With PET-OMAD-S (machine-learned potential), we obtain for LaAgW2O8 in I-4, tetragonal an average volume per atom of 14 Å^3/atom.